formula	case	functional	remark	result
hydroxylated (001) face of monoclinic-phase HfO₂ bearing 7.6 bridging OH groups per square nanometer	N atom (in C7H12HfNO; bonded to 2 C and Hf, and to Hf of the surface) of the adsorbed product of the step O-Hf(C5H5)(NMe2)2* + H2O → O-Hf(C5H5)(NMe2)(OH)* + HNMe2 (earlier: HfCp(NMe2)3 binds at O-H and loses NMe2 as HNMe2), surface coverage 0.95 nm⁻²	r²SCAN ΔSCF on r²SCAN+rVV10 geometries	its lab check passed, but had no case like this; the product may have lower forms	binding energy Eb of the nitrogen 1s level with respect to the vacuum level of the surface without adsorbates (calibrated to one measured line) 402.84 eV
hydroxylated m-ZrO₂(-111) surface with terminal OH, bridging OH and H₂O coverages of 2.3, 2.3 and 2.3 nm⁻²	N atom (in C9H24HfN3; bonded to 2 C and Hf; one of 2 alike) of the adsorbed product of the step O-H* + Hf(NEtMe)4 → O-Hf(NEtMe)3* + HNEtMe, surface coverage 0.75 nm⁻²	PBEsol ΔSCF on r²SCAN+rVV10 geometries	its lab check passed, but had no case like this; the product may have lower forms	binding energy Eb of the nitrogen 1s level with respect to the vacuum level of the surface without adsorbates (calibrated to one measured line) 402.19 eV
Si(100)-(2×1) with every dimer capped by one OH and one H, the OH groups aligned on one side of the row	N atom (in a molecule with no bond to the surface; bonded to 3 C; accepting an H bond from O) of intact adsorbed NMe3, surface coverage 0.85 nm⁻²	HSE06 ΔSCF on r²SCAN+rVV10 geometries	the surface is metastable, as it has a lower form	binding energy Eb of the nitrogen 1s level with respect to the vacuum level of the surface without adsorbates (calibrated to one measured line) 404.57 eV
NH-terminated TiN(111) (1 ML of NH on the sites of the next N layer)	surface N atom (bonded to H and 3 Ti, and to Hf of the adsorbate; donating an H bond to O; level with the adsorbate-free surface's top heavy atom; one of 3 alike) beside intact adsorbed Hf(OMe)4, surface coverage 1.08 nm⁻²	RPBE ΔSCF on r²SCAN+rVV10 geometries	its lab check passed, but had no case like this; an idealized termination	EB(N 1s) (EF = 0, calibrated to one experimental line) 396.55 eV; nitrogen 1s core-electron binding energy shift (ΔCEBE) from the same level in the substrate -0.67 eV